r²SCAN+rVV10 run on BaGdCuSeS2 in Cmcm, orthorhombic finished: valence-band separation Ev1 − Ev2 within the VBM spin channel = 0.02 eV